| Formula | Case | Method | Remark | Result |
|---|---|---|---|---|
| V_O + H near the HfO₂/GaN(0001) interface | 0.8 Å into amorphous HfO₂ from interface 1 (Ga face, (0001), of GaN) | HISS | one site in one model; one charge is only metastable; the glass itself may hold the carrier; includes a wider rearrangement of the stack; the same calculation in HSE06 missed its lab check | transition level above valence band of GaN (+1/-1) 4.17 eV |
| an N vacancy with added H near the interface of pseudomorphic Al0.25Ga0.75N on GaN(0001) | 1.0 Å into the Al0.25Ga0.75N from interface 1, the Ga face, (0001), of GaN against Al0.25Ga0.75N | r²SCAN | one site in one model; a metastable level in HSE06; the same calculation in HSE06 missed its lab check | transition level above valence band of GaN (+1/0) 1.57 eV |